First-principles data

trigonal Ta₃WTi₂C₆ [P3̄m1] | HSE06 | heat of formation -0.71 eV per atom